Calculated properties

formula	symmetry	case	method	remark	result
full-Heusler Sr2AuBi	-	(110) facet, 13.9 Å film	HSE	-	theoretical band gap 0.29 eV
HfNi2B2	I4/mmm	(100) facet, 8.5 Å film	HSEsol	-	theoretical band gap 0.00 eV
MgZnGa	P-6m2	(11-20) facet, 6.5 Å film	HSEsol	doubtful: it includes the strain energy of another functional's geometry	surface energy 0.93 J/m^2
YScIn6	P4/mmm	Cd substitutional on In (next to 8 In and 4 Y), 1 in 24	r²SCAN	-	cell parameter a 4.552 Å; cell parameter along the c axis 9.088 Å; average bond length at the dopant site (12 nearest neighbors) 3.239 Å; relative change in volume per atom -0.477 %
Sc3Ru2Ir	P-3m1	(10-10) facet, 3.9 Å film	MS-PBEl	-	workfunction 2.51 eV
CaAu6Zn6	P6/mmm	neutral N interstitial defect, 39-atom cell, from the pure elements	HSE	doubtful: it includes the strain energy of another functional's geometry	defect formation enthalpy ΔHf 2.94 eV
Hf5S2Se6Te2	P3m1	neutral O interstitial defect, 45-atom cell, from the pure elements	r2SCAN+D3(BJ)-ATM	doubtful: it includes the strain energy of another functional's geometry	defect formation enthalpy ΔHf -2.25 eV
Nb5WMn4	P4/mmm	(101) facet, 12.0 Å film	HSE	-	density of states within about 0.2 eV of the Fermi energy 0.388 states/eV per atom; spin polarisation in the vicinity of the Fermi level -1.91 %; largest local spin magnetic moment μ_spin 4.229 μ_B
Ni2Se3	R-3c	-	PET-OMat-S (machine-learned potential)	-	compression modulus 97 GPa
YScSn	P4/nmm	(101) facet, 7.7 Å film	r2SCAN+rVV10	-	workfunction 2.55 eV
Pb4S2SeTe	Pm	-	DD-RSH-CAM	-	theoretical widest band gap in the vicinity of the Fermi level 0.586 eV; theoretical gap between the highest occupied and lowest unoccupied levels 0.586 eV
ZrNiAl-type LaPdSn	-	(10-10) facet, 6.6 Å film	rev-vdW-DF2	-	theoretical band gap 0.00 eV
mercuric bromide (HgBr2)	P-3m1	ultrathin sheet, 1 layer	r2SCAN+D3(BJ)	-	energy of cleavage 0.20 J/m^2
BaRhO6I	P312	neutral Rh self-interstitial, 27-atom cell, from the pure elements	PET-OMat-S (machine-learned potential)	-	defect formation enthalpy ΔHf 2.59 eV
YInSe3	R3c	-	GGA-PBEsol	-	elastic modulus C13 47.44 GPa; elastic modulus C33 75.59 GPa; elastic modulus C44 13.56 GPa; VRH Poisson's ratio 0.387; polycrystalline longitudinal elastic wave velocity vl 3.895 km s⁻¹; transverse wave speed cT in a polycrystalline solid 1.672 km s⁻¹
FeC6N6H8O2	C2/m	-	TM	-	largest local spin magnetic moment μ_spin 3.601 μ_B